Simulation summary

[PET-OMAD-S (machine-learned potential)] BaAuZn2 in R3m: lowest zone-center optical phonon frequency (negative if imaginary) = 54.07 cm⁻¹